DFT results

Task: estimate the r²SCAN+rVV10 result for KAcS2 (R-3m).
Answer: binding energy of the indirect exciton with the ions' screening 0.1640 eV, binding energy of the lowest exciton with the ions' screening 0.1640 eV, radius of the lowest exciton with the ions' screening 6.1 Å, share by which the ions weaken the lowest exciton's binding 46 % and phonon energy under which nine tenths of the ions' screening lies 34 meV

Task: estimate the r²SCAN+rVV10 result for CsNaTe (P4/nmm).
Answer: binding energy of the indirect exciton with the ions' screening 0.1054 eV, binding energy of the lowest exciton with the ions' screening 0.1054 eV, radius of the lowest exciton with the ions' screening 11.4 Å, phonon energy under which nine tenths of the ions' screening lies 23 meV and share by which the ions weaken the lowest exciton's binding 37 %

Task: estimate the r²SCAN+rVV10 result for CsTlI2 (P4/mmm).
Answer: binding energy of the indirect exciton with the ions' screening 0.1099 eV, binding energy of the lowest exciton with the ions' screening 0.1099 eV, radius of the lowest exciton with the ions' screening 8.4 Å, phonon energy under which nine tenths of the ions' screening lies 12 meV, share by which the ions weaken the lowest exciton's binding 45 % and ratio of the direct exciton's binding energy to the energy of the highest polar phonons 6.28